1. hydroxylated monoclinic HfO2(-111) surface (2.3 terminal OH/nm², 2.3 bridging OH/nm²), surface O atom (bonded to 2 Hf, and to C of the adsorbate; 0.8 Å below the adsorbate-free surface's top heavy atom) beside intact adsorbed CF3COOH, at a coverage of 0.76/nm²: r²SCAN on r²SCAN+rVV10 geometries (remark: at best metastable, as a reacted form is lower; a bond of the surface opens) ground-state Bader charge of O -1.27 e, Bader atomic charge q(O) in the core-hole final state, hole charge counted -0.75 e
2. alpha-quartz SiO2, Mg_{Si}–Mg_{Si} complex, defect charge of 0: r2SCAN Bader effective charge of an individual O atom at a distance of 2.0 Å from the defect center -1.61 e, O QTAIM charge (single atom, 2.1 Å from the defect centre, lower-valued of 2 site types there) -1.61 e, Bader charge of one O atom 2.1 Å from the defect center (higher value of the 2 types at that distance) -0.86 e, O QTAIM charge (single atom, 2.5 Å from the defect centre, lower-valued of 2 site types there) -1.57 e, Bader charge of one O atom 2.5 Å from the defect center (higher value of the 2 types at that distance) -0.07 e, Bader effective charge of an individual O atom at a distance of 2.7 Å from the defect center -1.59 e
3. alpha-Al2O3, Mg_{Al}–F_{O} complex, charge 0, atom: O with 3 Al at 1.81 to 1.94 Å and 1 Mg at 1.93 Å, 1.9 Å from the defect: r2SCAN ground-state Bader charge of O -1.65 e, shift in the QTAIM atomic charge of O from its value in the defect-free crystal 0.02 e
4. monoclinic HfO2(010) sandwiched between TiN(001) electrodes, O atom (bonded to 3 Hf at 2.08 to 2.12 Å; 3.1 Å from the defect's centre; 4.3 Å into the monoclinic HfO2(010) from the electrode's outer plane) at N on O's site (4.3 Å into the monoclinic HfO2(010) from the electrode's outer plane) in a stack: r2SCAN (remark: one small model of the interface; the stack has a lower, rebuilt form; includes a wider rearrangement of the stack) ground-state Bader charge of O -1.36 e, increase in electron population on the core-hole atom from states within about 1 eV of the Fermi energy 0.00